Computed values

compound, symmetry, case, theory, density of electronic states g(E) within roughly 0.4 eV on either side of the Fermi level [states/eV per atom]
NbW2MoSi8, P2/m, "(010) biaxial strain, ε = -0.5%", PBE, 0.206